Calculated properties

| crystal | symmetry | theory | result |
|---|---|---|---|
| CdK2GeSe4 | No. 121 | optB88-vdW | calculated band gap 1.48 eV |
| indium aluminum nitride InAl4N5 | No. 166 | GGA-PBEsol | electron effective mass 0.48 electron masses |